DFT-r2SCAN gives SmPuN2Br in P21/m a sizes of spin moments without 4f moments (with spin-orbit coupling, Pu) of 3.32 μB.